Simulation summary

compound; case; theory; remark; result
a 6-atom Rh cluster on α-cristobalite SiO2(101) with 2.4 OSiMe3 and 2.4 OH per nm²; lowest flat-lying form; r2SCAN+rVV10; "may include a change of the surface itself; an atom lies within the surface; the flat form isn't level"; "shortest Rh-Rh distance in the cluster 2.33 Å; min. distance to a surface hydrogen atom 1.90 Å; net atomic charge summed over the cluster, Bader method 0.16 e; cluster-projected net spin moment, Hirshfeld scheme 5.7 μ_B; adhesion energy from a single-point free-cluster reference at the supported geometry (positive if bound) 2.47 eV"
Rh_3 on O-terminated TiN(111), O filling every site of the next N layer; minimum-energy piled-up or vertical arrangement; r2SCAN+rVV10; an idealized termination; "shortest Rh-Rh distance in the cluster 2.29 Å; min. distance to a surface oxygen atom 2.11 Å; net atomic charge summed over the cluster, Bader method 0.82 e; cluster-projected net spin moment, Hirshfeld scheme 5.7 μ_B; adhesion energy from a single-point free-cluster reference at the supported geometry (positive if bound) 2.60 eV"
3-atom Rh nanocluster on Ru(0001) with O occupying 25% of the hcp hollows in a (2×2) superstructure; minimum-energy piled-up or vertical arrangement; r2SCAN+rVV10; the slab's magnetism may be an artefact; "shortest Rh-Rh distance in the cluster 2.44 Å; min. distance to a surface ruthenium atom 2.52 Å; net atomic charge summed over the cluster, Bader method 0.02 e; cluster-projected net spin moment, Hirshfeld scheme 1.7 μ_B; adhesion energy from a single-point free-cluster reference at the supported geometry (positive if bound) 6.05 eV"
a 3-atom Rh cluster on bare RuO2(110); lowest heaped or upright form; DFT (PBEsol); the slab's magnetism may be an artefact; "shortest Rh-Rh distance in the cluster 2.29 Å; min. distance to a surface oxygen atom 1.95 Å; net atomic charge summed over the cluster, Bader method 0.92 e; cluster-projected net spin moment, Hirshfeld scheme 1.3 μ_B; adhesion energy from a single-point free-cluster reference at the supported geometry (positive if bound) 6.13 eV"